| crystal | case | functional | remark | result |
|---|---|---|---|---|
| AbA AbA-stacked WSe2 bilayer at 0° twist | compressed along the stacking direction at 2 GPa, stacking written bottom first, anions in caps | rev-vdW-DF2 | not checked against measurements; sensitive to the choice of valence shells | ΔH relative to AbA BcB 142.50 meV per unit cell; vertical distance between the nearest atomic planes of adjacent layers 3.556 Å |
| a parallel bilayer of MoS2 midway between AbA BcB and AbA CaC stacking | under a vertical pressure of 8 GPa, sites lettered from the bottom, anions in capitals | rev-vdW-DF2 | not checked against measurements; sensitive to the choice of valence shells | ΔH relative to AbA BcB 60.77 meV per unit cell; vertical distance between the nearest atomic planes of adjacent layers 2.626 Å |
| parallel-aligned MoSe2 bilayer with the top layer shifted halfway from AbA BcB to AbA CaC stacking | compressed along the stacking direction at 0.5 GPa, stacking written bottom first, anions in caps | optB86b-vdW | not checked against measurements; sensitive to the choice of valence shells | ΔH relative to AbA BcB 20.23 meV per unit cell; vertical distance between the nearest atomic planes of adjacent layers 3.221 Å |
| parallel bilayer of H-MoTe2 in AbA AbA stacking | compressed along the stacking direction at 0.5 GPa, stacking written bottom first, anions in caps | optB86b-vdW | not checked against measurements; sensitive to the choice of valence shells | ΔH relative to AbA BcB 114.50 meV per unit cell; vertical distance between the nearest atomic planes of adjacent layers 4.075 Å |
| parallel bilayer of WS2 with its upper layer shifted 5/12 of the cell's long diagonal from AbA AbA stacking | under a vertical pressure of 8 GPa, sites lettered from the bottom, anions in capitals, AbA BcB is at 1/3 | r2SCAN+rVV10 | not checked against measurements | ΔH relative to AbA BcB 30.24 meV per unit cell; vertical distance between the nearest atomic planes of adjacent layers 2.673 Å; potential step ΔV (upper minus lower vacuum) -95.1 mV |